Calculations on ordered Cs0.2Li0.8Cl in F-43m, No. 216 with GGA-PBE yield a magnetic moment per atom of 0.0 μ_B/atom.